Simulation summary

When tetragonal Ga4As2BiP (I-4) is calculated with PET-OMAD-S (machine-learned potential), the Hill shear modulus is 33.81 GPa, the E_VRH is 85.17 GPa, the Γ-point frequency of the computational cell's topmost phonon branch is 321.1 1/cm, the Ga2AsBi–Ga2AsP mixing energy (I-42d endmembers as reference) is 30.64 meV per atom, the ν (Hill average) is 0.259 and the isotropic aggregate VP is 4.233 km s⁻¹.